First-principles data

At the r2SCAN meta-GGA level, Tb2PbTe [R-3m] (elements: metals) shows a lowest antisite pair formation energy of 0.08 eV.

At the r2SCAN meta-GGA level, monoclinic MoNb2Ti3 [P21/m, No. 11] shows a lowest antisite pair formation energy of -0.11 eV.

According to r2SCAN meta-GGA, cubic Co24Ni5 [I-43m, No. 217] has a lowest antisite pair formation energy of -0.12 eV.

According to r2SCAN meta-GGA, orthorhombic Au2Ca [Imma, No. 74] (remark: another defect is cheaper) has a lowest antisite pair formation energy of 1.58 eV.

At the r2SCAN meta-GGA level, orthorhombic AsPrTe [Pnma, No. 62] shows a lowest antisite pair formation energy of 1.09 eV.

At the r2SCAN+rVV10 level, monoclinic Ga9N9Sr19 [C2/m, No. 12] shows a lowest antisite pair formation energy of -0.04 eV.

According to r2SCAN meta-GGA, BaLaAgTe3 [Cmcm] (elements: metals) has a lowest antisite pair formation energy of 1.06 eV.

At the r2SCAN meta-GGA level, Th5NiBi3 [P63/mcm] shows a lowest antisite pair formation energy of 1.75 eV.

According to r2SCAN meta-GGA, orthorhombic As4Mn5 [Cmc21, No. 36] (remark: another defect is cheaper) has a lowest antisite pair formation energy of 3.09 eV.

At the r2SCAN meta-GGA level, rhombohedral Fe4Ir13Nd2 [R3m, No. 160] shows a lowest antisite pair formation energy of 0.08 eV.

According to r2SCAN meta-GGA, tetragonal Ga5Mn2Ti [I4/mmm, No. 139] has a lowest antisite pair formation energy of 0.79 eV.

At the r2SCAN+rVV10 level, rhombohedral Bi2GeTe4 [R-3m, No. 166] shows a lowest antisite pair formation energy of 0.14 eV.

According to r2SCAN meta-GGA, rhombohedral Co13Fe4Nd2 [R3m, No. 160] has a lowest antisite pair formation energy of -0.07 eV.

At the r2SCAN meta-GGA level, rhombohedral Ga2Nd2Te [R-3m, No. 166] shows a lowest antisite pair formation energy of 3.45 eV.

At the r2SCAN+rVV10 level, Sc2SiSe [Cmcm] shows a lowest antisite pair formation energy of 4.94 eV.

According to r2SCAN+rVV10, tetragonal AgInSe4Sn [I-4, No. 82] (elements: metals) has a lowest antisite pair formation energy of 0.36 eV.

According to r2SCAN meta-GGA, iridarsenite (iridium diarsenide) [P21/c, No. 14] has a lowest antisite pair formation energy of 5.14 eV.

At the r2SCAN meta-GGA level, orthorhombic Al4GdMn [Cmcm, No. 63] (elements: metals) shows a lowest antisite pair formation energy of 0.67 eV.

According to r2SCAN meta-GGA, trigonal Al2CaGe2 [P-3m1, No. 164] has a lowest antisite pair formation energy of 2.30 eV.

According to r2SCAN meta-GGA, Pd6Ag3Te [P21/m] has a lowest antisite pair formation energy of 0.01 eV.

At the r2SCAN meta-GGA level, Ba4HfTi3O12 [I4mm] shows a lowest antisite pair formation energy of 0.06 eV.

According to r2SCAN meta-GGA, tetragonal GeRu3 [P4/mmm, No. 123] has a lowest antisite pair formation energy of -0.45 eV.

According to r2SCAN meta-GGA, tetragonal La2SnTe [I41/amd, No. 141] has a lowest antisite pair formation energy of 0.30 eV.

According to r2SCAN meta-GGA, tetragonal Ge2MnPd7 [I4/mmm, No. 139] (elements: metals) has a lowest antisite pair formation energy of 1.04 eV.

At the r2SCAN meta-GGA level, triclinic Mn2Ni4Zr3 [P-1, No. 2] shows a lowest antisite pair formation energy of -0.08 eV.

According to r2SCAN meta-GGA, 2H-CuO2Y [P63/mmc, No. 194] has a lowest antisite pair formation energy of 2.94 eV.

At the r2SCAN meta-GGA level, kesterite-type copper magnesium tin selenide shows a lowest antisite pair formation energy of 0.15 eV.

At the r2SCAN meta-GGA level, monoclinic Co2Fe8Ge [C2/m, No. 12] (elements: metals) shows a lowest antisite pair formation energy of -0.03 eV.

According to r2SCAN meta-GGA, tetragonal LiNaS [P4/nmm, No. 129] has a lowest antisite pair formation energy of 0.99 eV.

At the r2SCAN meta-GGA level, hexagonal ErGe4Rh6 [P-6m2, No. 187] (elements: metals) shows a lowest antisite pair formation energy of 3.21 eV.

According to r2SCAN+rVV10, monoclinic Al2GaTe3 [C2/m, No. 12] has a lowest antisite pair formation energy of 0.01 eV.

At the r2SCAN+rVV10 level, tetragonal Ag2SnTe4Zn [I-4, No. 82] shows a lowest antisite pair formation energy of 0.34 eV.